DFT results

compound; case; theory; remark; estimated outward kinetic energy of the ejected MoCl after a recoil of 9.083 eV [eV]; estimated outward kinetic energy of the ejected MoCl after a recoil of 9.583 eV [eV]; estimated outward kinetic energy of the ejected MoCl after a recoil of 11.82 eV [eV]
initially bare Mo(110), then modified (added Cl: 1.2 per nm²); recoil ejection of MoCl from the surface, kick along the outward normal to the group MoCl as a whole with ligands that it shared with its neighbours, which has 10 Mo-Mo and 2 Cl-Mo bonds to the surface and whose Mo lies 1.92 Å below the highest atom, 0.84 nm² cell at 0 K; r2SCAN molecular dynamics; not checked against measurements; 0.10; 0.56; 2.85